DFT results

1. HgAlSCl in P3m1, (11-20) surface, 5.4 Å film: DFT (PBEsol) conduction band minimum below the vacuum level 3.92 eV
2. orthorhombic ordered Sn₀.₂₅Ge₀.₇₅ in Pmm2, #25, (110) surface, slab thickness 10.6 Å, H-passivated: r²SCAN+SOC conduction band minimum below the vacuum level 3.58 eV
3. rhombohedral AlBiS₂ in R3̄m, #166, (112̄0) surface, 5.2 Å slab: DFT (r2SCAN) conduction band minimum below the vacuum level 4.93 eV
4. Sr2PbO4-type Mn₂GeO₄, (010) surface, 4.6 Å slab: DFT (r2SCAN) (remark: not the ground state) conduction band minimum below the vacuum level 3.52 eV
5. orthorhombic TiS₃ in Cmcm, #63, atomically thin sheet, 3-layer slab: vdW-DF-cx conduction band minimum below the vacuum level 5.20 eV
6. rhombohedral Mg₂Pb₃S₄Se in R3̄m, #166, (112̄0) surface, 8.0 Å slab: LAK (remark: doubtful: the cells may differ in a second way, such as a distortion that only some of them made, so their differences needn't come from the stated change) conduction band minimum below the vacuum level 3.02 eV
7. orthorhombic La₂WN₄ in Fddd, #70, (001) surface, 6.6 Å slab: hybrid DFT (HSE06) conduction band minimum below the vacuum level 3.30 eV
8. NaSrBi, (10-10) film, about 7 Å thick (on the ordered crystal's own axes): DFT (PBEsol) conduction band minimum below the vacuum level 2.98 eV
9. Cd3ZnTe4 in Pmc21, (110) surface, 8.6 Å film: r²SCAN+rVV10 conduction band minimum below the vacuum level 3.65 eV
10. PtSiS, (100) film, about 9 Å thick, with O for the outermost S: N12-SX conduction band minimum below the vacuum level 4.59 eV
11. Mg2Sn2GeO8 in C2/m, (100) surface, 5.0 Å film: hybrid DFT (HSE06) conduction band minimum below the vacuum level 3.58 eV
12. monoclinic ZrPt₂S₂Se₄ in Cm, #8, atomically thin sheet, 4-layer slab: r²SCAN+rVV10 (remark: doubtful) conduction band minimum below the vacuum level 5.00 eV
13. orthorhombic ordered Mg₀.₅Zn₀.₅O in Pmma, #51, (100) surface, 19.1 Å slab: r²SCAN+D4 conduction band minimum below the vacuum level 2.23 eV
14. monoclinic RbLiCd₃O₄ in Cm, #8, (010) surface, 3.7 Å slab: DFT (r2SCAN) conduction band minimum below the vacuum level 1.85 eV
15. orthorhombic ordered Cd₀.₅Zn₀.₅S in Pmn2₁, #31, (110) surface, 13.7 Å slab: r²SCAN+rVV10+SOC conduction band minimum below the vacuum level 4.05 eV
16. orthorhombic GeTe in P2₁2₁2₁, #19, atomically thin sheet, 2-layer slab: hybrid DFT (HSE06) conduction band minimum below the vacuum level 3.86 eV; vs measured: GeTe (R3m): electron affinity = 4.2 eV (2e+20 carriers per cm³, from Al-Al2O3-GeTe junction, tunnelling)